Computed values

C₁₂H₁₂Cl₂N₄O₄Pd (Cc)
functional: r2SCAN+rVV10 shifted to the HSE06 gap
absorption threshold for vertical transitions at α = 1 μm⁻¹: 3.26 eV
calculated absorption onset energy minus bandgap: 0.09 eV
absorption threshold for vertical transitions at α = 10 μm⁻¹: 3.61 eV
linear absorption coefficient (direct transitions, 589 nm): 0.00 per μm
ideal solar cell efficiency for a 0.5 μm thick absorber with direct absorption only: 2.5 %

As1 Cu1 O2 (C2)
functional: r2SCAN shifted to the HSE06 gap
absorption threshold for vertical transitions at α = 1 μm⁻¹: 3.52 eV
calculated absorption onset energy minus bandgap: 0.23 eV
absorption threshold for vertical transitions at α = 10 μm⁻¹: 4.09 eV
linear absorption coefficient (direct transitions, 589 nm): 0.00 per μm
ideal solar cell efficiency for a 0.5 μm thick absorber with direct absorption only: 1.1 %

NiP4O11 (P21/c)
functional: r2SCAN+U shifted to the HSE06 gap
absorption threshold for vertical transitions at α = 1 μm⁻¹: 6.55 eV
calculated absorption onset energy minus bandgap: 0.40 eV
absorption threshold for vertical transitions at α = 10 μm⁻¹: 8.51 eV
linear absorption coefficient (direct transitions, 589 nm): 0.00 per μm
ideal solar cell efficiency for a 0.5 μm thick absorber with direct absorption only: 0.0 %

Rb3K2NpO6 (C2/m)
functional: r2SCAN shifted to the HSE06 gap
absorption threshold for vertical transitions at α = 1 μm⁻¹: 4.33 eV
calculated absorption onset energy minus bandgap: 1.00 eV
absorption threshold for vertical transitions at α = 10 μm⁻¹: 4.45 eV
linear absorption coefficient (direct transitions, 589 nm): 0.00 per μm
ideal solar cell efficiency for a 0.5 μm thick absorber with direct absorption only: 0.3 %

C14H14N4O2 (P-1)
functional: r2SCAN+rVV10 shifted to the HSE06 gap
absorption threshold for vertical transitions at α = 1 μm⁻¹: 4.88 eV
calculated absorption onset energy minus bandgap: 0.04 eV
absorption threshold for vertical transitions at α = 10 μm⁻¹: 4.93 eV
linear absorption coefficient (direct transitions, 589 nm): 0.00 per μm
ideal solar cell efficiency for a 0.5 μm thick absorber with direct absorption only: 0.0 %

NASICON-type NaSn₂(PO₄)₃ (R3̄c)
functional: r2SCAN shifted to the HSE06 gap
absorption threshold for vertical transitions at α = 1 μm⁻¹: 6.54 eV
calculated absorption onset energy minus bandgap: 1.18 eV
absorption threshold for vertical transitions at α = 10 μm⁻¹: 7.07 eV
linear absorption coefficient (direct transitions, 589 nm): 0.00 per μm
ideal solar cell efficiency for a 0.5 μm thick absorber with direct absorption only: 0.0 %

Ag2 Mg1 O6 Se2 (C2/m)
functional: r2SCAN shifted to the HSE06 gap
absorption threshold for vertical transitions at α = 1 μm⁻¹: 3.67 eV
calculated absorption onset energy minus bandgap: 0.04 eV
absorption threshold for vertical transitions at α = 10 μm⁻¹: 4.56 eV
linear absorption coefficient (direct transitions, 589 nm): 0.00 per μm
ideal solar cell efficiency for a 0.5 μm thick absorber with direct absorption only: 0.6 %

ordered K₀.₅Na₀.₅BaBO₃ (C2/m)
functional: r2SCAN shifted to the HSE06 gap
absorption threshold for vertical transitions at α = 1 μm⁻¹: 5.98 eV
calculated absorption onset energy minus bandgap: 0.86 eV
absorption threshold for vertical transitions at α = 10 μm⁻¹: 7.20 eV
linear absorption coefficient (direct transitions, 589 nm): 0.00 per μm
ideal solar cell efficiency for a 0.5 μm thick absorber with direct absorption only: 0.0 %

B2 Li2 Na2 O5 (Cmcm)
functional: r2SCAN shifted to the HSE06 gap
absorption threshold for vertical transitions at α = 1 μm⁻¹: 6.89 eV
calculated absorption onset energy minus bandgap: 0.63 eV
absorption threshold for vertical transitions at α = 10 μm⁻¹: 8.08 eV
linear absorption coefficient (direct transitions, 589 nm): 0.00 per μm
ideal solar cell efficiency for a 0.5 μm thick absorber with direct absorption only: 0.0 %

Cl6 Na1 Rb1 Th1 (P3̄1c)
functional: r2SCAN+rVV10 shifted to the HSE06 gap
absorption threshold for vertical transitions at α = 1 μm⁻¹: 6.85 eV
calculated absorption onset energy minus bandgap: 0.05 eV
absorption threshold for vertical transitions at α = 10 μm⁻¹: 7.00 eV
linear absorption coefficient (direct transitions, 589 nm): 0.00 per μm
ideal solar cell efficiency for a 0.5 μm thick absorber with direct absorption only: 0.0 %

K2TlDyI6 (R3)
functional: r2SCAN+rVV10 shifted to the HSE06 gap
remark: 4f levels left out
absorption threshold for vertical transitions at α = 1 μm⁻¹: 3.97 eV
calculated absorption onset energy minus bandgap: 0.12 eV
absorption threshold for vertical transitions at α = 10 μm⁻¹: 4.06 eV
linear absorption coefficient (direct transitions, 589 nm): 0.00 per μm
ideal solar cell efficiency for a 0.5 μm thick absorber with direct absorption only: 0.0 %

Ruddlesden–Popper NaPrTiO₄
functional: r2SCAN shifted to the HSE06 gap
remark: 4f levels left out
absorption threshold for vertical transitions at α = 1 μm⁻¹: 4.54 eV
calculated absorption onset energy minus bandgap: 0.27 eV
absorption threshold for vertical transitions at α = 10 μm⁻¹: 5.66 eV
linear absorption coefficient (direct transitions, 589 nm): 0.00 per μm
ideal solar cell efficiency for a 0.5 μm thick absorber with direct absorption only: 0.0 %